1. thermal ALD of Rh on Rh(111) from Rh(Me-amd)(CO)2, then SiH4, doses: 10 Pa for 2 s then 100 Pa for 10 s, with 5 s purges, Me-amd: N,N'-dimethylacetamidinate: a mean-field microkinetic model on optB88-vdW//rev-vdW-DF2 (worse than guessing on published processes) (remark: this model missed its lab check; the model has no sink for the precursor's carbon, so any that stays limits growth; unlimited, CVD-like growth from an endless supply of gas, with solid Si favoured) net Rh gain per ALD cycle at a substrate temperature of 300 °C 3.4 atoms/nm², net Rh gain per ALD cycle at a substrate temperature of 400 °C 37 atoms/nm²